Simulation summary

chalcopyrite AgGaSe2 (space group I-42d) was studied in r2SCAN+rVV10, where its elongation ratio of the Wulff shape equals 1.15, its equilibrium morphology flatness equals 1, its largest {hkl} Wulff area fraction equals 38 %, its average surface energy of the equilibrium crystal shape equals 0.49 J/m2, its formation energy ΔE_f for a 5 nm crystallite equals -0.418 eV/atom and its particle sphericity from the Wulff construction equals 0.93.